Calculated properties

Crystal  Symmetry  Theory  Result
TlRuO4Cl  C2/m  r2SCAN+rVV10  Bader volume averaged over Tl sites 19.6 Å3; Bader volume averaged over Ru sites 13.0 Å3; Bader volume averaged over Cl sites 31.2 Å3; Bader volume averaged over O sites 16.5 Å3
Hg2P2O7·2H2O  P-1  r2SCAN  Bader volume averaged over Hg sites 18.5 Å3; Bader volume averaged over H sites 1.8 Å3; Bader volume averaged over P sites 2.9 Å3; Bader volume averaged over O sites 15.3 Å3
Sc₆MgNi₅  Cmmm  r2SCAN  Bader volume averaged over Sc sites 11.6 Å3; Bader volume averaged over Mg sites 7.9 Å3; Bader volume averaged over Ni sites 24.2 Å3
Hf₄Co₇Si₆  Im3̄m  r2SCAN  Bader volume averaged over Hf sites 12.3 Å3; Bader volume averaged over Co sites 12.7 Å3; Bader volume averaged over Si sites 14.2 Å3
Sr₄ScIn₅  P4/mmm  r2SCAN  Bader volume averaged over Sr sites 21.5 Å3; Bader volume averaged over Sc sites 14.7 Å3; Bader volume averaged over In sites 41.4 Å3
ZrWMn  Imma  r2SCAN  Bader volume averaged over Zr sites 14.6 Å3; Bader volume averaged over W sites 21.2 Å3; Bader volume averaged over Mn sites 14.9 Å3
TiGa₃  Pm3̄m  r2SCAN  Bader volume averaged over Ti sites 11.2 Å3; Bader volume averaged over Ga sites 16.8 Å3
TiTaO₄  Pc  r2SCAN+U  Bader volume averaged over Ti sites 8.2 Å3; Bader volume averaged over Ta sites 9.1 Å3; Bader volume averaged over O sites 12.6 Å3
Ba₃PdCu  P2₁/m  r2SCAN  Bader volume averaged over Ba sites 36.4 Å3; Bader volume averaged over Pd sites 43.4 Å3; Bader volume averaged over Cu sites 29.7 Å3
CsSnSbI₆  P312  r2SCAN+rVV10  Bader volume averaged over Cs sites 41.6 Å3; Bader volume averaged over Sn sites 25.4 Å3; Bader volume averaged over Sb sites 23.5 Å3; Bader volume averaged over I sites 54.6 Å3
Fe₄Ni₃Si  Immm  r2SCAN  Bader volume averaged over Fe sites 11.1 Å3; Bader volume averaged over Ni sites 11.6 Å3; Bader volume averaged over Si sites 11.8 Å3
VAgGa  P2₁/m  r2SCAN  Bader volume averaged over V sites 12.4 Å3; Bader volume averaged over Ag sites 17.4 Å3; Bader volume averaged over Ga sites 16.7 Å3